Relaxed structures from a DFT study of Sc on Si's site at the Si core of the basal 90° Shockley partial in SiC (P63mc)

They can include metastable forms and reference structures, such as a clean host or a free molecule. Learned potentials proposed many of the starting structures, and made any amorphous part.

The defect in the dipole's cell (C448ScSi447, net moment 1 μB), relaxed in r2SCAN:
896
Lattice="19.5527 -20.1928 -1.5565 17.7566 20.1928 1.5522 0 0 12.3107" pbc="T T T"
Si 8.972 -2.386 -0.184
C 8.887 -5.504 -0.063
Si 30.374 -2.068 -0.073
C 17.582 -17.963 -0.018
Si 19.371 -17.343 -0.012
C 19.458 -15.449 -0.012
Si 15.95 -14.782 -0.015
Si 21.245 -14.827 -0.012
C 15.978 -12.893 -0.014
C 21.284 -12.924 -0.013
Si 14.211 -12.268 -0.014
Si 19.512 -12.29 -0.013
Si 24.852 -12.314 -0.019
C 14.205 -10.395 -0.014
C 19.518 -10.398 -0.011
C 24.863 -10.402 -0.013
Si 12.429 -9.786 -0.016
Si 17.74 -9.766 -0.011
Si 23.079 -9.764 -0.011
Si 28.43 -9.759 -0.015
C 12.409 -7.913 -0.02
C 17.716 -7.873 -0.009
C 23.067 -7.855 -0.007
C 28.435 -7.826 -0.008
Si 8.88 -7.353 -0.036
Si 14.168 -7.281 -0.012
Si 19.484 -7.245 -0.007
Si 24.846 -7.213 -0.007
Si 30.222 -7.184 -0.009
C 14.126 -5.404 -0.007
C 19.43 -5.355 -0.003
C 24.81 -5.306 -0.002
C 30.237 -5.246 -0.008
Si 10.641 -4.886 -0.019
Si 5.406 -4.814 -0.022
Si 15.87 -4.748 -0.003
Si 21.193 -4.715 -0.003
Si 32.073 -4.68 -0.009
Si 26.594 -4.647 0.01
C 10.651 -3.055 -0.007
C 5.489 -2.928 -0.019
C 15.771 -2.857 0.006
C 21.081 -2.819 -0.002
C 32.152 -2.786 -0.013
C 26.511 -2.736 0.035
Si 13.987 -2.254 0.006
Si 3.788 -2.24 0.009
Si 19.264 -2.204 0.003
Si 24.64 -2.147 0.011
C 13.787 -0.366 0.031
C 19.065 -0.318 0.008
C 24.38 -0.265 0.029
C 36.012 -0.302 -0.01
C 4.056 -0.348 0.069
Si 5.932 0.241 0.122
Si 11.992 0.229 0.073
Si 9.407 0.204 1.202
C 8.07 -3.029 1.363
C 8.971 2.095 1.413
C 20.235 -17.981 1.53
C 22.122 -15.468 1.528
C 16.811 -15.429 1.524
Si 23.921 -14.854 1.521
Si 18.587 -14.809 1.526
C 13.329 -12.872 1.524
C 18.625 -12.912 1.526
C 23.954 -12.943 1.521
Si 16.859 -12.279 1.525
Si 22.177 -12.301 1.525
C 11.549 -10.405 1.523
C 16.859 -10.396 1.527
C 22.187 -10.401 1.528
C 27.538 -10.408 1.522
Si 9.772 -9.806 1.52
Si 15.084 -9.773 1.526
Si 20.405 -9.767 1.529
Si 25.758 -9.759 1.526
C 9.762 -7.941 1.509
C 15.06 -7.89 1.526
C 20.384 -7.867 1.532
C 25.755 -7.835 1.532
Si 11.527 -7.323 1.525
Si 16.82 -7.257 1.53
Si 22.159 -7.236 1.533
Si 27.541 -7.184 1.534
C 6.254 -5.458 1.515
C 11.506 -5.462 1.529
C 16.768 -5.371 1.535
C 22.108 -5.341 1.537
C 27.531 -5.254 1.545
Si 8.026 -4.877 1.457
Si 13.238 -4.786 1.531
Si 18.521 -4.729 1.537
Si 23.879 -4.694 1.539
Si 29.334 -4.582 1.532
C 2.887 -2.873 1.54
C 13.166 -2.895 1.544
C 18.409 -2.836 1.541
C 23.767 -2.797 1.545
C 29.342 -2.58 1.533
Si 6.371 -2.359 1.526
Si 11.394 -2.31 1.528
Si 16.608 -2.218 1.546
Si 21.933 -2.189 1.543
Si 33.109 -2.165 1.522
C 1.347 -0.318 1.548
C 21.712 -0.305 1.543
C 33.363 -0.277 1.498
Si 19.907 0.322 1.546
Sc 29.663 0.275 1.54
Si 35.161 0.338 1.521
C 3.356 2.192 1.549
C 19.74 2.214 1.548
C 30.111 2.41 1.547
Si 5.184 2.794 1.543
Si 10.755 2.758 1.516
Si 16.159 2.821 1.549
Si 21.487 2.855 1.548
Si 31.861 2.915 1.535
C 5.251 4.695 1.535
C 10.691 4.661 1.532
C 16.072 4.712 1.545
C 21.407 4.739 1.547
C 31.944 4.807 1.537
Si 7.058 5.306 1.509
Si 12.472 5.317 1.541
Si 17.843 5.353 1.545
Si 23.16 5.387 1.549
Si 28.44 5.466 1.539
C 7.078 7.228 1.527
C 12.444 7.229 1.541
C 17.8 7.248 1.544
C 23.125 7.269 1.544
C 28.428 7.33 1.537
Si 10.655 7.856 1.538
Si 16.014 7.87 1.544
Si 21.347 7.88 1.544
Si 26.654 7.917 1.542
C 10.656 9.776 1.542
C 16.006 9.764 1.544
C 21.33 9.759 1.541
C 26.643 9.777 1.535
Si 14.228 10.405 1.543
Si 19.559 10.392 1.543
Si 24.867 10.381 1.538
C 24.864 12.249 1.534
C 14.248 12.31 1.545
C 19.57 12.283 1.543
Si 16.037 12.931 1.545
Si 21.345 12.896 1.541
C 16.09 14.825 1.547
C 21.387 14.778 1.542
Si 17.887 15.45 1.547
Si 16.252 17.997 1.549
Si 27.405 -2.085 1.579
C 11.156 -0.42 1.594
C 16.396 -0.332 1.563
Si 3.153 0.3 1.566
Si 14.573 0.285 1.587
Si 25.223 0.402 1.573
C 14.387 2.178 1.553
C 25 2.274 1.56
Si 26.701 2.98 1.576
C 26.68 4.836 1.554
C 18.001 17.345 1.553
C 27.128 -0.176 1.671
C 6.746 -0.524 1.758
C 8.278 -0.528 2.471
Si 8.806 -2.358 2.906
Si 8.88 -7.34 3.044
C 8.875 -5.48 3.019
Si 10.615 -4.83 3.05
Si 32.569 0.366 3.048
Si 7.944 2.718 2.972
C 7.957 4.641 3.026
C 17.58 -17.962 3.061
Si 19.369 -17.342 3.066
C 19.456 -15.449 3.065
Si 15.948 -14.785 3.062
Si 21.243 -14.826 3.065
C 15.976 -12.897 3.064
C 21.282 -12.924 3.064
Si 14.209 -12.273 3.065
Si 19.511 -12.291 3.066
Si 24.854 -12.316 3.058
C 14.206 -10.4 3.065
C 19.518 -10.399 3.068
C 24.864 -10.403 3.064
Si 12.432 -9.791 3.062
Si 17.739 -9.767 3.067
Si 23.079 -9.765 3.067
Si 28.43 -9.759 3.063
C 12.416 -7.923 3.058
C 17.715 -7.875 3.069
C 23.067 -7.856 3.071
C 28.435 -7.826 3.072
Si 14.17 -7.282 3.063
Si 19.483 -7.246 3.071
Si 24.847 -7.214 3.072
Si 30.222 -7.186 3.066
C 14.129 -5.404 3.066
C 19.427 -5.356 3.076
C 24.81 -5.308 3.078
C 30.239 -5.251 3.069
Si 5.406 -4.82 3.064
Si 15.87 -4.746 3.074
Si 21.19 -4.717 3.077
Si 32.08 -4.692 3.066
Si 26.592 -4.645 3.089
C 5.495 -2.942 3.072
C 10.573 -2.936 3.058
C 15.768 -2.853 3.083
C 21.074 -2.823 3.081
C 32.171 -2.808 3.064
C 26.506 -2.732 3.11
Si 3.783 -2.25 3.079
Si 13.978 -2.247 3.088
Si 19.259 -2.203 3.082
Si 24.634 -2.157 3.087
Si 30.405 -2.096 3.105
C 3.974 -0.352 3.108
C 13.701 -0.365 3.143
C 19.053 -0.318 3.079
C 24.364 -0.276 3.074
C 30.887 -0.311 3.148
C 36.006 -0.301 3.071
Si 5.766 0.239 3.145
Si 0.506 0.32 3.09
Si 17.251 0.31 3.09
Si 22.544 0.343 3.077
C 6.071 2.13 3.067
C 11.666 2.121 3.088
C 17.078 2.203 3.086
C 22.376 2.233 3.085
C 32.713 2.261 3.07
C 27.542 2.414 3.137
Si 2.489 2.828 3.091
Si 13.457 2.783 3.092
Si 18.834 2.839 3.083
Si 24.109 2.888 3.096
Si 34.486 2.873 3.072
Si 29.3 3.024 3.067
C 13.38 4.682 3.082
C 18.748 4.726 3.083
C 24.05 4.768 3.088
C 29.302 4.877 3.086
Si 9.761 5.279 3.066
Si 15.16 5.335 3.084
Si 20.508 5.367 3.083
Si 25.795 5.436 3.093
Si 31.077 5.446 3.072
C 9.759 7.209 3.075
C 15.123 7.239 3.083
C 20.466 7.256 3.081
C 25.774 7.304 3.082
Si 7.978 7.862 3.069
Si 13.333 7.863 3.082
Si 18.686 7.875 3.082
Si 23.999 7.897 3.081
Si 29.313 7.924 3.079
C 13.329 9.771 3.082
C 18.672 9.762 3.081
C 23.984 9.764 3.077
Si 11.55 10.426 3.081
Si 16.898 10.399 3.082
Si 22.212 10.386 3.08
C 16.916 12.297 3.083
C 22.215 12.266 3.079
C 11.561 12.354 3.084
Si 18.697 12.916 3.083
Si 23.988 12.867 3.072
Si 13.363 12.954 3.082
C 13.404 14.85 3.082
C 18.75 14.806 3.085
Si 20.536 15.425 3.083
Si 15.216 15.47 3.085
C 15.322 17.368 3.085
Si 18.909 17.978 3.092
Si 11.822 0.22 3.189
Si 27.725 0.587 3.39
Si 8.34 0.213 4.293
Si 29.977 0.527 4.447
C 8.056 -3.007 4.496
C 8.799 2.081 4.503
C 20.234 -17.98 4.604
C 22.122 -15.467 4.602
C 16.805 -15.434 4.601
Si 23.921 -14.853 4.596
Si 18.584 -14.811 4.604
C 13.323 -12.886 4.602
C 18.622 -12.914 4.604
C 23.954 -12.942 4.597
Si 16.856 -12.282 4.604
Si 22.177 -12.3 4.602
C 11.55 -10.405 4.601
C 16.858 -10.398 4.606
C 22.188 -10.4 4.606
C 27.537 -10.411 4.599
Si 9.772 -9.806 4.595
Si 15.083 -9.772 4.603
Si 20.405 -9.766 4.606
Si 25.757 -9.76 4.604
C 9.763 -7.943 4.582
C 15.059 -7.888 4.604
C 20.385 -7.866 4.61
C 25.754 -7.838 4.61
Si 11.526 -7.32 4.588
Si 16.82 -7.256 4.608
Si 22.16 -7.233 4.611
Si 27.537 -7.186 4.615
C 6.255 -5.464 4.596
C 11.504 -5.456 4.582
C 16.767 -5.371 4.612
C 22.111 -5.337 4.616
C 27.522 -5.256 4.628
Si 8.018 -4.869 4.556
Si 13.245 -4.796 4.605
Si 18.52 -4.729 4.615
Si 23.884 -4.689 4.621
Si 29.324 -4.603 4.612
C 2.889 -2.868 4.62
C 13.181 -2.916 4.616
C 18.407 -2.835 4.621
C 23.777 -2.791 4.63
C 29.313 -2.64 4.613
Si 11.414 -2.363 4.628
Si 6.375 -2.3 4.608
Si 16.609 -2.217 4.622
Si 21.931 -2.184 4.622
Si 33.12 -2.163 4.598
C 1.362 -0.319 4.638
C 16.409 -0.331 4.629
C 21.681 -0.302 4.603
C 33.383 -0.275 4.605
Si 14.598 0.287 4.644
Si 19.888 0.323 4.615
Si 35.17 0.339 4.616
Si 25.099 0.372 4.646
C 3.37 2.186 4.633
C 14.403 2.181 4.626
C 19.729 2.216 4.621
C 24.969 2.271 4.644
C 30.117 2.374 4.607
Si 10.686 2.685 4.6
Si 5.204 2.78 4.627
Si 16.167 2.824 4.624
Si 21.474 2.858 4.62
Si 31.885 2.929 4.605
C 10.658 4.62 4.611
C 5.258 4.685 4.615
C 16.077 4.713 4.622
C 21.402 4.742 4.62
C 26.666 4.84 4.642
C 31.935 4.805 4.612
Si 7.065 5.293 4.588
Si 12.455 5.297 4.618
Si 17.846 5.354 4.622
Si 23.152 5.4 4.618
Si 28.43 5.461 4.626
C 7.081 7.221 4.604
C 12.437 7.217 4.619
C 17.802 7.249 4.621
C 23.121 7.277 4.617
C 28.426 7.326 4.621
Si 10.653 7.856 4.614
Si 16.016 7.87 4.621
Si 21.344 7.883 4.619
Si 26.652 7.916 4.62
C 10.655 9.776 4.617
C 16.006 9.765 4.62
C 21.328 9.761 4.619
C 26.642 9.776 4.612
Si 14.229 10.407 4.62
Si 19.557 10.393 4.62
Si 24.867 10.383 4.615
C 14.247 12.313 4.621
C 19.569 12.283 4.621
C 24.864 12.253 4.61
Si 16.037 12.932 4.622
Si 21.344 12.895 4.619
C 16.09 14.825 4.623
C 21.386 14.776 4.62
Si 17.888 15.451 4.624
C 18.001 17.348 4.63
Si 16.249 17.997 4.626
Si 27.369 -2.075 4.671
C 6.595 -0.404 4.687
Si 3.181 0.296 4.665
Si 26.674 2.985 4.67
C 11.027 -0.533 4.838
C 26.889 -0.231 4.812
C 9.484 -0.554 5.514
Si 8.973 -2.386 5.971
C 17.58 -17.964 6.135
Si 19.372 -17.344 6.142
C 19.457 -15.45 6.142
Si 15.941 -14.794 6.14
Si 21.244 -14.827 6.142
C 15.971 -12.903 6.142
C 21.283 -12.924 6.142
Si 14.207 -12.272 6.14
Si 19.511 -12.291 6.143
Si 24.852 -12.314 6.136
C 14.204 -10.398 6.14
C 19.518 -10.399 6.144
C 24.863 -10.403 6.142
Si 12.429 -9.785 6.139
Si 17.74 -9.767 6.144
Si 23.08 -9.762 6.145
Si 28.431 -9.764 6.14
C 12.409 -7.912 6.135
C 17.716 -7.874 6.146
C 23.07 -7.851 6.149
C 28.438 -7.836 6.146
Si 8.88 -7.353 6.119
Si 14.168 -7.28 6.143
Si 19.483 -7.245 6.149
Si 30.229 -7.204 6.137
C 8.887 -5.504 6.092
C 14.126 -5.403 6.148
C 30.252 -5.289 6.132
Si 10.641 -4.886 6.137
Si 5.406 -4.814 6.133
Si 32.074 -4.684 6.139
C 10.651 -3.055 6.148
C 5.489 -2.928 6.136
C 32.153 -2.777 6.131
Si 30.363 -2.104 6.125
C 24.225 -0.275 6.14
C 36.018 -0.303 6.149
C 30.619 -0.213 6.07
Si 22.483 0.343 6.149
Si 32.497 0.374 6.109
C 11.693 2.122 6.144
C 32.695 2.259 6.145
Si 7.955 2.722 6.091
C 7.961 4.644 6.126
Si 9.761 5.283 6.145
Si 7.978 7.861 6.146
Si 24.851 -7.208 6.151
C 19.428 -5.355 6.153
C 24.819 -5.297 6.159
Si 15.87 -4.747 6.152
Si 21.19 -4.714 6.155
Si 26.608 -4.628 6.186
C 15.772 -2.856 6.162
C 21.072 -2.818 6.16
C 26.55 -2.691 6.241
Si 13.987 -2.253 6.162
Si 3.788 -2.24 6.165
Si 19.257 -2.201 6.161
Si 24.629 -2.131 6.184
C 13.789 -0.365 6.187
C 4.057 -0.348 6.225
C 19.052 -0.315 6.166
Si 11.993 0.229 6.229
Si 0.503 0.321 6.166
Si 17.242 0.31 6.174
C 6.102 2.138 6.183
C 17.074 2.203 6.167
C 22.351 2.239 6.159
C 27.514 2.361 6.216
Si 2.487 2.831 6.165
Si 13.47 2.795 6.156
Si 18.832 2.838 6.164
Si 24.069 2.929 6.159
Si 34.481 2.868 6.151
Si 29.268 2.952 6.165
C 13.386 4.689 6.158
C 18.747 4.725 6.162
C 24.033 4.797 6.157
C 29.294 4.825 6.16
Si 15.164 5.338 6.159
Si 20.508 5.367 6.161
Si 25.785 5.448 6.172
Si 31.065 5.428 6.153
C 9.76 7.211 6.152
C 15.125 7.24 6.159
C 20.467 7.256 6.16
C 25.77 7.312 6.161
Si 13.335 7.862 6.156
Si 18.686 7.875 6.16
Si 23.995 7.899 6.158
Si 29.312 7.927 6.155
C 13.331 9.769 6.157
C 18.672 9.762 6.16
C 23.982 9.766 6.154
Si 11.552 10.421 6.155
Si 16.898 10.399 6.16
Si 22.21 10.387 6.157
C 11.566 12.344 6.155
C 16.915 12.297 6.161
C 22.215 12.266 6.157
Si 18.697 12.917 6.16
Si 23.988 12.864 6.151
Si 13.364 12.953 6.161
C 18.75 14.807 6.162
C 13.408 14.851 6.162
Si 20.536 15.428 6.162
Si 15.218 15.469 6.162
C 15.327 17.366 6.165
Si 18.911 17.979 6.172
Si 5.933 0.241 6.277
Si 27.167 0.548 6.519
Si 9.407 0.204 7.358
C 8.07 -3.029 7.518
Si 8.027 -4.878 7.612
C 33.354 -0.277 7.647
Si 25.078 0.531 7.582
C 8.971 2.095 7.569
C 20.235 -17.981 7.684
C 22.122 -15.468 7.683
C 16.81 -15.43 7.677
Si 23.921 -14.854 7.676
Si 18.586 -14.809 7.68
C 13.328 -12.876 7.679
C 18.624 -12.913 7.681
C 23.954 -12.943 7.676
Si 16.857 -12.28 7.68
Si 22.178 -12.3 7.68
C 11.549 -10.404 7.677
C 16.859 -10.397 7.681
C 22.188 -10.399 7.683
C 27.538 -10.412 7.678
Si 9.772 -9.805 7.676
Si 15.083 -9.773 7.68
Si 20.405 -9.766 7.684
Si 25.758 -9.761 7.681
C 9.762 -7.941 7.665
C 15.06 -7.89 7.68
C 20.386 -7.866 7.687
C 25.757 -7.839 7.687
Si 11.527 -7.322 7.68
Si 16.82 -7.256 7.685
Si 22.16 -7.232 7.688
Si 27.544 -7.195 7.688
C 6.254 -5.458 7.67
C 11.506 -5.462 7.685
C 16.767 -5.371 7.69
C 22.109 -5.337 7.693
C 27.549 -5.275 7.698
Si 13.238 -4.785 7.686
Si 18.52 -4.728 7.693
Si 23.881 -4.686 7.696
Si 29.377 -4.657 7.686
C 2.887 -2.873 7.695
C 13.166 -2.894 7.7
C 18.408 -2.834 7.701
C 23.764 -2.792 7.704
C 29.445 -2.762 7.683
Si 6.371 -2.36 7.681
Si 11.394 -2.31 7.683
Si 16.608 -2.217 7.704
Si 21.929 -2.181 7.7
Si 33.109 -2.167 7.678
Si 27.655 -2.1 7.746
C 11.157 -0.42 7.75
C 1.35 -0.319 7.703
C 16.398 -0.33 7.724
C 21.688 -0.299 7.704
Si 3.155 0.3 7.721
Si 14.574 0.285 7.745
Si 19.894 0.325 7.708
Si 35.161 0.337 7.674
Si 29.933 0.406 7.658
C 3.357 2.192 7.705
C 14.388 2.178 7.709
C 19.73 2.217 7.704
C 30.085 2.298 7.698
C 24.915 2.384 7.71
Si 5.184 2.794 7.699
Si 10.756 2.758 7.672
Si 16.161 2.821 7.706
Si 21.474 2.86 7.702
Si 31.862 2.898 7.69
Si 26.663 3.003 7.741
C 5.251 4.695 7.69
C 10.691 4.661 7.687
C 16.074 4.711 7.701
C 21.402 4.744 7.703
C 31.923 4.784 7.692
C 26.667 4.855 7.717
Si 7.058 5.306 7.664
Si 12.473 5.317 7.696
Si 17.845 5.352 7.701
Si 23.151 5.4 7.705
Si 28.43 5.465 7.694
C 7.078 7.228 7.682
C 12.445 7.228 7.696
C 17.802 7.248 7.7
C 23.121 7.279 7.7
C 28.427 7.329 7.692
Si 10.656 7.855 7.693
Si 16.015 7.87 7.699
Si 21.344 7.883 7.699
Si 26.652 7.92 7.697
C 10.658 9.775 7.695
C 16.006 9.765 7.699
C 21.328 9.761 7.697
C 26.643 9.779 7.69
Si 14.228 10.405 7.698
Si 19.557 10.394 7.698
Si 24.865 10.381 7.693
C 24.863 12.249 7.689
C 14.246 12.311 7.7
C 19.569 12.284 7.699
Si 16.036 12.931 7.7
Si 21.345 12.896 7.696
C 16.09 14.825 7.702
C 21.386 14.778 7.697
Si 17.887 15.449 7.702
C 18.001 17.345 7.708
Si 16.252 17.996 7.703
C 28.166 -0.245 7.846
C 6.746 -0.524 7.913
C 8.278 -0.527 8.626
Si 8.806 -2.358 9.061
C 30.806 -0.237 9.137
Si 7.944 2.718 9.127
C 17.581 -17.961 9.215
Si 19.369 -17.341 9.221
C 19.456 -15.448 9.219
Si 15.955 -14.778 9.218
Si 21.243 -14.825 9.219
C 15.98 -12.893 9.22
C 21.283 -12.923 9.219
Si 14.212 -12.27 9.219
Si 19.511 -12.29 9.22
Si 24.854 -12.316 9.213
C 14.207 -10.398 9.219
C 19.518 -10.398 9.222
C 24.864 -10.404 9.22
Si 12.432 -9.79 9.217
Si 17.74 -9.766 9.221
Si 23.081 -9.763 9.222
Si 28.431 -9.763 9.219
C 12.416 -7.923 9.214
C 17.716 -7.874 9.224
C 23.07 -7.852 9.226
C 28.438 -7.835 9.227
Si 8.88 -7.34 9.199
Si 14.17 -7.281 9.218
Si 19.484 -7.245 9.226
Si 24.852 -7.209 9.226
Si 30.229 -7.203 9.23
C 8.876 -5.479 9.175
C 14.129 -5.404 9.221
C 19.428 -5.355 9.231
C 24.821 -5.299 9.228
C 30.254 -5.287 9.238
Si 5.406 -4.82 9.219
Si 10.615 -4.83 9.205
Si 15.87 -4.746 9.229
Si 21.191 -4.713 9.233
Si 32.08 -4.69 9.229
Si 26.611 -4.634 9.222
C 5.495 -2.942 9.227
C 10.573 -2.936 9.213
C 15.768 -2.853 9.239
C 21.075 -2.819 9.239
C 32.172 -2.794 9.232
C 26.558 -2.705 9.213
Si 3.783 -2.25 9.234
Si 13.978 -2.247 9.244
Si 19.261 -2.202 9.241
Si 24.671 -2.128 9.206
Si 30.403 -2.098 9.212
C 19.063 -0.317 9.249
C 36.007 -0.301 9.222
C 24.396 -0.245 9.176
Si 0.507 0.32 9.243
Si 22.559 0.353 9.218
Si 32.559 0.365 9.203
C 6.071 2.13 9.222
C 11.666 2.121 9.243
C 17.08 2.203 9.245
C 22.362 2.24 9.244
C 32.714 2.26 9.221
Si 2.489 2.828 9.246
Si 13.457 2.783 9.248
Si 18.836 2.839 9.244
Si 34.488 2.872 9.226
Si 29.289 3.009 9.234
C 7.957 4.641 9.182
C 13.381 4.682 9.238
C 18.749 4.726 9.241
C 29.304 4.861 9.226
Si 9.761 5.279 9.221
Si 15.161 5.335 9.24
Si 20.509 5.367 9.243
Si 31.076 5.442 9.231
Si 25.785 5.454 9.25
C 9.76 7.209 9.231
C 15.124 7.239 9.238
C 20.468 7.256 9.239
C 25.77 7.317 9.239
Si 7.978 7.861 9.225
Si 13.335 7.862 9.237
Si 18.686 7.875 9.238
Si 23.995 7.9 9.24
Si 29.313 7.927 9.231
C 13.331 9.769 9.238
C 18.672 9.762 9.237
C 23.981 9.767 9.234
Si 11.552 10.421 9.236
Si 16.898 10.399 9.238
Si 22.21 10.387 9.235
C 11.564 12.345 9.239
C 16.915 12.297 9.239
C 22.214 12.267 9.234
Si 18.697 12.917 9.238
Si 23.987 12.867 9.228
Si 13.362 12.956 9.238
C 18.749 14.806 9.24
C 13.404 14.857 9.238
Si 20.536 15.425 9.239
Si 15.216 15.471 9.24
C 15.322 17.369 9.24
Si 18.909 17.978 9.248
C 3.974 -0.352 9.264
C 13.701 -0.365 9.3
Si 5.767 0.239 9.301
Si 11.822 0.22 9.345
Si 17.256 0.31 9.254
C 27.536 2.384 9.272
Si 24.077 2.927 9.258
C 24.037 4.797 9.255
Si 27.879 0.565 9.51
Si 8.34 0.213 10.449
Si 29.975 0.544 10.631
C 9.763 -7.943 10.738
Si 11.526 -7.321 10.744
C 11.504 -5.456 10.738
Si 8.018 -4.868 10.711
C 8.056 -3.007 10.651
C 29.316 -2.632 10.742
C 33.38 -0.272 10.749
C 8.799 2.081 10.658
Si 7.065 5.292 10.743
C 20.233 -17.979 10.759
Si 22.039 -17.361 10.764
C 22.121 -15.466 10.757
C 16.811 -15.429 10.757
Si 23.92 -14.853 10.752
Si 18.587 -14.809 10.759
C 13.329 -12.874 10.757
C 18.625 -12.912 10.759
C 23.953 -12.941 10.752
Si 16.86 -12.277 10.759
Si 22.177 -12.3 10.757
C 11.55 -10.404 10.756
C 16.859 -10.394 10.76
C 22.188 -10.4 10.76
C 27.537 -10.41 10.755
Si 9.773 -9.806 10.751
Si 15.084 -9.771 10.758
Si 20.406 -9.765 10.761
Si 25.757 -9.76 10.759
C 15.059 -7.888 10.759
C 20.387 -7.864 10.764
C 25.754 -7.838 10.764
Si 16.82 -7.256 10.763
Si 22.163 -7.231 10.765
Si 27.538 -7.186 10.764
C 6.255 -5.464 10.752
C 16.767 -5.371 10.768
C 22.116 -5.333 10.769
C 27.524 -5.257 10.772
Si 13.245 -4.797 10.76
Si 18.52 -4.729 10.77
Si 23.891 -4.681 10.766
Si 29.326 -4.599 10.757
C 2.889 -2.867 10.775
C 13.18 -2.917 10.772
C 18.408 -2.836 10.777
C 23.796 -2.775 10.761
Si 11.413 -2.363 10.783
Si 6.375 -2.3 10.764
Si 16.609 -2.218 10.778
Si 21.949 -2.183 10.771
Si 33.12 -2.16 10.765
Si 27.375 -2.095 10.794
C 6.595 -0.404 10.843
C 1.36 -0.318 10.793
C 16.41 -0.332 10.787
C 21.745 -0.298 10.776
C 26.872 -0.259 10.813
Si 3.18 0.296 10.82
Si 14.599 0.287 10.801
Si 19.919 0.324 10.781
Si 35.166 0.34 10.763
Si 25.136 0.388 10.76
C 3.37 2.186 10.788
C 14.403 2.181 10.782
C 19.738 2.215 10.784
C 24.978 2.279 10.779
C 30.149 2.402 10.757
Si 10.686 2.685 10.756
Si 5.204 2.78 10.782
Si 16.168 2.824 10.782
Si 21.483 2.855 10.787
Si 31.9 2.941 10.765
Si 26.68 2.998 10.79
C 10.658 4.62 10.767
C 5.258 4.685 10.77
C 16.077 4.713 10.778
C 21.405 4.74 10.783
C 26.669 4.849 10.784
C 31.947 4.817 10.767
Si 12.455 5.297 10.773
Si 17.846 5.354 10.779
Si 23.154 5.399 10.79
Si 28.435 5.466 10.772
C 7.081 7.22 10.76
C 12.437 7.217 10.774
C 17.802 7.249 10.777
C 23.121 7.277 10.782
C 28.427 7.33 10.769
Si 10.654 7.856 10.771
Si 16.016 7.87 10.776
Si 21.344 7.883 10.779
Si 26.653 7.919 10.775
C 10.657 9.776 10.775
C 16.006 9.765 10.776
C 21.328 9.761 10.775
C 26.642 9.778 10.768
Si 14.228 10.407 10.776
Si 19.557 10.393 10.776
Si 24.867 10.384 10.771
C 14.246 12.315 10.778
C 19.569 12.283 10.776
C 24.864 12.254 10.766
Si 16.036 12.932 10.778
Si 21.344 12.895 10.774
C 16.089 14.826 10.779
C 21.386 14.776 10.776
Si 17.887 15.451 10.78
C 18 17.348 10.785
Si 16.248 17.997 10.782
C 11.026 -0.533 10.994
C 9.483 -0.554 11.669
C 30.746 -0.262 12.098
Si 7.955 2.722 12.246
Si 0.499 0.322 12.32
Si 17.248 0.309 12.328
Si 22.565 0.344 12.331
Si 32.499 0.377 12.272
Si 27.598 0.561 12.287
C 6.101 2.139 12.338
C 11.693 2.122 12.299
C 17.077 2.202 12.323
C 22.382 2.233 12.325
C 32.707 2.267 12.302
C 27.542 2.4 12.325
Si 13.469 2.795 12.311
Si 18.836 2.837 12.322
Si 24.114 2.888 12.326
Si 34.483 2.871 12.308
Si 29.316 2.992 12.319
C 7.96 4.644 12.281
C 13.385 4.689 12.313
C 18.748 4.724 12.319
C 24.051 4.769 12.324
C 29.304 4.859 12.303
Si 9.761 5.283 12.301
Si 15.163 5.339 12.314
Si 20.509 5.366 12.32
Si 25.795 5.44 12.326
Si 31.078 5.442 12.31
C 9.76 7.212 12.308
C 15.125 7.241 12.314
C 20.467 7.255 12.317
C 25.774 7.307 12.316
Si 7.978 7.862 12.302
Si 13.334 7.862 12.312
Si 18.686 7.875 12.316
Si 23.998 7.898 12.317
Si 29.314 7.926 12.309
C 13.331 9.769 12.313
C 18.672 9.762 12.315
C 23.983 9.765 12.311
Si 11.552 10.422 12.317
Si 16.898 10.399 12.315
Si 22.211 10.386 12.313
C 11.565 12.346 12.324
C 16.916 12.297 12.316
C 22.215 12.266 12.312
Si 18.697 12.917 12.316
Si 23.989 12.864 12.307
Si 13.364 12.954 12.319
C 18.75 14.807 12.318
C 13.407 14.852 12.323
Si 20.536 15.428 12.317
Si 15.218 15.47 12.32
C 15.327 17.367 12.322
Si 18.91 17.979 12.328
